First-principles data

Experimentally, ZrPt3 (P63/mmc) has a formation enthalpy of -552 kJ/mol (298 K). DFT-LDA gives cubic ZrPt3 an E_form of -1.07 eV/atom.